Calculated properties

Q: What does DFT-r2SCAN give for an In atom (with a share of the trapped electrons; neighbours O at 2.05, 2.14, 2.26 and 2.26 Å; nearest metal In at 3.01 Å; 1.89 Å from the defect) at an O vacancy (charge 0; the missing O was bonded to 3 In; nearest metals In at 1.7 Å, In at 1.9 Å, In at 2.0 Å, In at 3.6 Å and Zn at 3.7 Å) in amorphous indium gallium zinc oxide with an atomic ratio of In:Ga:Zn = 3:1:1 (remark: such values missed their lab check, which had only other elements; a learned potential made the glass)?
A: The nuclear quadrupole interaction constant C_Q(¹¹⁵In) is -176 MHz and the asymmetry parameter of the nuclear quadrupole interaction is 0.32.

Q: What does LC-ωPBE-D3(BJ)/SMD//B3LYP-D4 give for hydrolytic cleavage of the silicon–nitrogen bond of the SiCN model compound Si(NH2)3-N(CH3)SiH3 by H2O in an aqueous medium (in neat water with 3 additional explicit waters, associative route) (remark: this method missed its lab check)?
A: The free energy of adduct intermediate IM3 with respect to the isolated reactants at 25 °C is -0.7 kJ mol⁻¹, the Gibbs free energy of the fourth intermediate (adduct) relative to the separated reactants at 25 °C is 22.2 kJ mol⁻¹ and the relative free energy ΔG of the Si–N bond-breaking transition state TS5 at 25 °C (separated reactants taken as zero) is 32.5 kJ mol⁻¹.

Q: What does DFT-HSE06 give for the I_C defect in cubic diamond (C)?
A: The r_min(I–C), charge state q = +2 is 1.90 angstrom, the off-centre displacement of the I atom at charge +2 is 0.15 angstrom, the r_min(I–C), charge state q = +1 is 1.91 angstrom and the off-centre displacement of the I atom at charge +1 is 0.28 angstrom.

Task: estimate the DD-r²SCAN result for interstitial F next to interstitial O in diamond cubic Si (Fd-3m) (net spin 1 μB at charge 0 and 0 μB at charge -1, in a metastable form at charge 0) (remark: one charge is never the lowest (negative U)).
Answer: charge-state transition level (0/-) referenced to the VBM 0.27 eV and charge-state transition level (0/-) under the CBM 0.88 eV

Q: What does HSE06-D3(BJ)//r²SCAN+rVV10 give for the reaction O-H* + ZrCl4 → O-ZrCl3* + HCl (first ligand exchange) on chlorinated alpha-Al2O3(0001), terminal Cl at 5.1 per nm² and bridging OH at 5.1 per nm² (simulation box cross-sectional area: 1.37 nm2) (remark: r2SCAN+rVV10 missed its lab check on barriers)?
A: The reaction barrier with respect to the adsorbed initial state is 1.89 eV, the energy of the transition state with respect to the infinitely separated reactants is 1.34 eV and the reverse barrier from an intermediate is 0.28 eV.

Task: estimate the LAK on r²SCAN geometries result for an O atom (bonded to 1 In, 1 Ga and 1 Zn; 3.22 Å from the defect) at an O vacancy (charge +2; the missing O was bonded to 3 In; nearest metals In at 2.3 Å, In at 2.4 Å, In at 2.5 Å, Zn at 3.2 Å and In at 3.4 Å) in amorphous In-Ga-Zn oxide (In:Ga:Zn = 2:1:2) (remark: such values missed their lab check; a learned potential made the glass; includes a lasting rearrangement of the glass).
Answer: nuclear quadrupole coupling constant C_Q of ¹⁷O 4.73 MHz

Task: estimate the rev-vdW-DF2 with spin-orbit coupling result for a PtSSe (S-Pt-Se from the bottom) on PtS2 bilayer with the PtS2 layer on AbC and the PtSSe layer on BcA sites (atomic planes listed from the bottom, A/B/C for anions, layers strained to share one in-plane unit cell) (remark: not checked against measurements).
Answer: VBM relative to the vacuum level above (at 0.27 of the way from Γ to K) -5.313 eV, layer-resolved VBM weight (layer 1, numbered bottom to top) 35 %, layer-resolved VBM weight (layer 2, numbered bottom to top) 65 %, conduction band minimum at 0.73 of the way along Γ–K relative to the top vacuum level -4.427 eV, layer-projected weight of the conduction band minimum (CBM) on layer 1 from the bottom 21 % and layer-projected weight of the conduction band minimum (CBM) on layer 2 from the bottom 79 %

Task: estimate the ωB97X-D3(BJ) result for the gas-phase reaction PtClI(CO)2 + HI → PtI2(CO)2 + HCl.
Answer: Pt-I bond length in the first product (bond formed by the reaction) 2.59 angstrom, first-product Mayer bond order for the newly created Pt–I bond 0.78, Hirshfeld charge of Pt in the first product 0.19 e, length of the new hydrogen–chlorine bond in the second reaction product 1.28 angstrom and H–Cl Mayer bond order in the second product (new bond) 0.99

Task: estimate the LAK ΔSCF on r²SCAN geometries result for an O atom (of a hydroxyl; neighbours Ga at 2.05 Å (which has 5 O), In at 2.25 Å (3 O), In at 2.28 Å (6 O); H at 1.021 Å; 1.02 Å from the defect) at interstitial H (charge -1; as a hydroxyl; nearest metals Ga at 2.3 Å, Ga at 2.5 Å, In at 2.6 Å, In at 3.1 Å and In at 3.2 Å) in amorphous indium gallium zinc oxide with an atomic ratio of In:Ga:Zn = 3:2:1 (remark: a learned potential made the glass; metals trap two of the electrons, and in HSE06 such forms are almost never as stable as charge +1; includes a lasting rearrangement of the glass; without the cell's charged background, about 0.2 eV higher per unit of positive charge).
Answer: oxygen 1s core-level binding energy minus its mean value in the film without defects 0.62 eV

Task: estimate the r²SCAN ΔSCF result for a Zn atom (neighbours O at 1.84, 1.86 and 1.93 Å; nearest metal Zn at 2.73 Å; 2.46 Å from the defect) at an O vacancy (charge +2; the missing O was bonded to 1 In and 3 Zn; nearest metals Zn at 2.0 Å, Zn at 2.2 Å, Zn at 2.5 Å, In at 2.6 Å and In at 3.3 Å) in amorphous In-Zn oxide (In:Zn = 1:5) (remark: not checked against measurements; a learned potential made the glass; without the cell's charged background, about 0.2 eV higher per unit of positive charge).
Answer: zinc 2p core-level binding energy minus its mean value in the film without defects 0.94 eV

Q: What does PBEsol ΔSCF on r²SCAN+rVV10 geometries give for a surface O atom (bonded to H and 3 La; 0.4 Å above the adsorbate-free surface's top heavy atom) beside reacted acetylacetone (enol) (split into C5H7O2 (on La) and H (on O)) on unfunctionalized (0001) face of hexagonal La2O3 (coverage 0.83 × 10¹⁴ cm⁻²) (remark: its lab check passed, but had no case like this; other products may be lower; a little less sure, as it converged slowly)?
A: The EB(O 1s) (adsorbate-free surface E_vac = 0, calibrated to one experimental line) is 535.84 eV.

Q: What does RPBE give for O diffusion along the coherent interface of W(001) with TiN(001) (matched at 1:1 surface cells, rotated by 0°, TiN strained by 5.9% and 5.9%) (remark: the same calculation in r2SCAN missed its lab check; an idealized interface)?
A: The O_i migration barrier, [010] direction is 0.36 eV and the O_i migration barrier, [-100] direction is 0.36 eV.

Q: What does r²SCAN+rVV10//rev-vdW-DF2 give for the reaction Ir(C2H4)2(Cp)* → Ir(C2H4)(Cp)* + C2H4* on Ir(211) precovered with 1.6 (Cp) per nm² (1.82 nm² cell) (remark: the same calculation in rev-vdW-DF2 missed its lab check on clean surfaces' barriers; the clean surface was searched harder than the layer; the clean surface's value is doubtful)?
A: The coverage-induced shift of the transition-state energy from its clean-surface value, both relative to the gas phase is 2.18 eV.

Q: What does PBE0-D3(BJ)//ωB97X-D3(BJ) give for the gas-phase protolysis Ni(CH2CHCH2)Cp + PH3 → Ni(PH2)Cp + CH3CHCH2 (remark: the same calculation in ωB97M-V missed its lab check on transition metals' reaction enthalpies)?
A: The H(products) − H(reactants) at 298 K is 27.3 kJ mol⁻¹.

Q: What does RPBE//rev-vdW-DF2 give for the reaction NiCp(NO)* → Ni(NO)* + (Cp)* on Si-terminated NiSi2(111) precovered with 7.8 Cl per nm² (1.15 nm² cell) (remark: an adsorbed state may be short-lived; the surface itself rearranges; the layer rearranges into a higher form than its reference, and a lower one may exist; only an estimate, as no saddle converged; the reactant is unbound in this method, so this means little)?
A: The ETS − EIS, with the adsorbed reactant as initial state is 3.01 eV.

Q: What does DFT-r2SCAN give for P_i diffusion in Ti2N (P42/mnm, #136) (stable site: P on an N site with the N kicked out, topmost saddle for [001] hopping, P surrounded by 6 Ti and 2 N)?
A: The ħω of P (softer of two modes perpendicular to the path, fixed host) is 54 meV and the higher vibrational energy ħω of P perpendicular to the migration path (host atoms fixed) is 69 meV.